DFT results

[r2SCAN+rVV10] hydroxylated (101) face of α-cristobalite (SiO2) bearing 4.9 Q³ silanols per nm², etch step (*O)2SiF2 + NH3(g) → (*O)SiF2(NH2) + *OH (NH3 breaking the Si-O back bond; once the site has reacted with 1 HF), simulation box with 1.63 nm² in-plane area (remark: this method missed its lab check on barriers): barrier height ΔE‡ above the adsorbed pre-reaction complex = 1.44 eV, barrier height relative to the separated reactants = 0.73 eV, Ea (reverse) = 0.51 eV
[r2SCAN+rVV10] clean Si(001)-2×1, reaction SiH2(g) → SiH2* (addition to dangling bonds; the Si atom bridges the two sites) at the two atoms of one dimer (bare Si and bare Si), 2.36 nm² cell (remark: this method missed its lab check on barriers; no saddle was found): activation barrier relative to the start of the reaction pathway = 0.00 eV